{"formula": "VMoRhIr", "sg": "Pmmm", "xc": "r²SCAN", "σ_abs/V for a small spherical nanoparticle in water at λ = 400–700 nm [μm²/μm³]": 7.4, "σ_abs/V for a small spherical nanoparticle in water at λ = 700–1350 nm [μm²/μm³]": 3.7}
{"formula": "La5Ni6", "sg": "Cmmm", "xc": "r²SCAN", "volume per atom [Å³/atom]": 21.8}
{"formula": "ScMg3Pt12", "sg": "P4/mmm, tetragonal", "xc": "r²SCAN", "remark": "metallic, and in good metals electrons carry most of the heat", "B/G ratio": 2.32, "longitudinal wave velocity [km s⁻¹]": 4.44, "v_t [km s⁻¹]": 2.32, "average sound velocity [km s⁻¹]": 2.60, "Θ_D [K]": 312, "κ_L,min [W/(m·K)]": 0.82}
{"formula": "Ruddlesden-Popper dicalcium manganate", "sg": "I4_1/acd, tetragonal", "xc": "r2SCAN+U", "Mn 3d PDOS per atom integrated over occupied states": 4.8, "manganese 3d band centre (filled states only, valence band top at zero) [eV]": -3.80, "O 2p PDOS per atom integrated over occupied states": 5.2, "oxygen 2p band centre (filled states only, valence band top at zero) [eV]": -1.97}